Calculated properties

| Formula | Space group | System | Theory | Remark | Result |
|---|---|---|---|---|---|
| ZrSeH$_{2}$ | R3m | - | r²SCAN0 | - | computed VBM–CBM gap 1.6 eV |
| Zr-Pd compound ZrPd$_{2}$ | I4/mmm | neutral $\mathrm{Pd_{Zr}}$, supercell of 27 atoms, under palladium-rich conditions | DFT-PBEsol | - | energy of formation -0.9 eV |
| chalcopyrite copper aluminium disulphide | - | $\mathrm{Ir_{Al}}$, on 1 of 8 sublattice sites | DFT-r2SCAN | - | net spin magnetisation per cell 2 μ_B; highest spin moment of any atom 0.943 μ_B |
| Fr$_{2}$Te$_{3}$ (francium telluride) | Cmc2$_{1}$ | (110) face, thickness t = 6.9 Å | r²SCAN+D4 | - | ionisation energy 4.1 eV |
| Ca$_{4}$Ag$_{4}$Bi$_{3}$Sb (calcium silver bismuth antimonide) | Pm | - | PBEsol0 | - | computed VBM–CBM gap 0.7 eV |
| Ca$_{6}$HfSe$_{2}$S$_{6}$ | Fm-3m | - | DFT-PBEsol | - | formation energy from the elements -2.0 eV atom⁻¹ |
| (110) orthorhombic ruthenium diboride surface | - | thickness t = 9.7 Å | BLYP | doubtful: it includes the strain energy of another functional's geometry | surface energy per unit area 1.6 J m⁻² |
| V-Mo compound V$_{9}$Mo | C2/m | - | DFT-r2SCAN | - | V/N 13 Å³ per atom |
| Zn$_{2}$Sn$_{2}$PAs$_{3}$ | C2 | $\mathrm{S_{P}}$, on 1 of 4 sublattice sites | DFT-r2SCAN | doubtful | substitution energy 0.1 eV |
| Ir$_{4}$Sb$_{4}$SeS$_{3}$ | R3 | - | revTPSS | - | m$_{h}$* (harmonic average over directions) 0.431 m_e |
| Cs$_{2}$Na$_{2}$Mg$_{3}$CdSb$_{4}$ | Cm | - | DFT-r2SCAN | - | average bond length from Cd to its 7 closest atoms 3.025 Å; average bond length from Mg to its 7 closest atoms 3.018 Å |
| La3Pt4Ge2 | C2/m | (001) surface, 16.5 Å film | DFT-r2SCAN | - | vacuum work function 3.6 eV |